{"compound": "Al3Yb", "system": "(311)-oriented film, about 8 Å thick, with Pb for the outermost Al", "method": "MS-PBEl", "E_vac − E_F [eV]": 3.6}
{"compound": "In2ZnMg6", "space_group": "P-62m", "system": "(10-10) surface plane, 7.0 Å film", "method": "r²SCAN+rVV10", "E_vac − E_F [eV]": 4.0}
{"compound": "RuB", "space_group": "I4_1md", "system": "(110) surface plane, 7.0 Å film", "method": "DFT-PBEsol", "E_vac − E_F [eV]": 4.4}
{"compound": "Ti2TaAl3", "space_group": "Cmmm", "system": "(010) surface, 11.9 Å film", "method": "DFT-r2SCAN", "E_vac − E_F [eV]": 4.0}
{"compound": "Al6RhGe2", "space_group": "P-62m", "system": "(10-10) surface plane, 5.8 Å film", "method": "r²SCAN+SOC", "E_vac − E_F [eV]": 4.1}
{"compound": "CuSc2Se", "space_group": "Cmcm", "system": "(110) surface plane, 10.8 Å film", "method": "DFT-PBEsol", "E_vac − E_F [eV]": 3.1}
{"compound": "GaTi6C", "space_group": "R-3", "system": "(11-20) surface plane, 7.7 Å film", "method": "DFT-HSE06", "E_vac − E_F [eV]": 3.5}
{"compound": "Au2In", "space_group": "I4/mcm", "system": "(101) surface, 13.6 Å film", "method": "DFT-HSE06", "E_vac − E_F [eV]": 4.6}
{"compound": "Co3PdNi6", "space_group": "P21/m", "system": "(010) surface, 7.0 Å film", "method": "HISS", "remark": "doubtful", "E_vac − E_F [eV]": 4.2}
{"compound": "Ta2ZrC", "space_group": "Cmmm", "system": "(100) surface plane, 7.2 Å film", "method": "PBEsol+SOC", "E_vac − E_F [eV]": 4.4}
{"compound": "Ta7Cr6", "space_group": "R-3m", "system": "(10-11) surface, 4.2 Å film", "method": "DFT-PBEsol", "E_vac − E_F [eV]": 4.1}
{"compound": "AgAuMg2", "space_group": "Fm-3m", "system": "(110) surface plane, 13.8 Å film", "method": "DFT-r2SCAN", "E_vac − E_F [eV]": 4.1}
{"compound": "Al2Fe3", "space_group": "Fdd2", "system": "(100) surface plane, 6.4 Å film", "method": "HISS", "remark": "doubtful: the cells may differ in a second way, such as a distortion that only some of them made, so their differences needn't come from the stated change", "E_vac − E_F [eV]": 4.6}
{"compound": "RuMo2V3", "space_group": "P4/mmm", "system": "(110) surface plane, 8.5 Å film", "method": "MS0", "E_vac − E_F [eV]": 4.6}
{"compound": "CuAg9", "space_group": "Pmmm", "system": "(110) surface plane, 4.6 Å film", "method": "DFT-r2SCAN", "E_vac − E_F [eV]": 4.6}
{"compound": "GeC", "space_group": "P-6m2", "system": "(11-20) surface, 6.4 Å film", "method": "SG4", "E_vac − E_F [eV]": 4.6}
{"compound": "Ni5V", "system": "(110)-oriented film, about 9 Å thick ({311} on the underlying cubic axes), with Co for the outermost Ni", "method": "DFT-r2SCAN", "remark": "doubtful", "E_vac − E_F [eV]": 4.5}
{"compound": "CaTl3", "space_group": "Pm-3m", "system": "(111) surface, 22.0 Å film", "method": "DFT-PBEsol", "E_vac − E_F [eV]": 3.6}
{"compound": "Nb2TaC3", "space_group": "P4/nmm", "system": "(100) surface plane, 4.7 Å film", "method": "HISS+SOC", "E_vac − E_F [eV]": 4.1}
{"compound": "SrSiAs2O8", "space_group": "C2/m", "system": "(100) surface plane, 7.9 Å film", "method": "DFT-r2SCAN", "E_vac − E_F [eV]": 7.5}
{"compound": "MoSi2", "system": "(101) film, about 12 Å thick, with Ge for the outermost Si", "method": "TM", "E_vac − E_F [eV]": 4.9}
{"compound": "ordered TaW4.5Mo0.5", "system": "(10-10)-oriented film, about 8 Å thick ({211} on the underlying cubic axes), with Nb for the outermost W", "method": "DFT-r2SCAN", "E_vac − E_F [eV]": 3.6}
{"compound": "CaGaAl2", "system": "(001) film, about 11 Å thick (on the ordered crystal's own axes)", "method": "DFT-r2SCAN", "E_vac − E_F [eV]": 3.8}
{"compound": "CuPd7As2", "space_group": "I4/mmm", "system": "(100) surface plane, 7.9 Å film", "method": "DFT-HSE06", "E_vac − E_F [eV]": 4.6}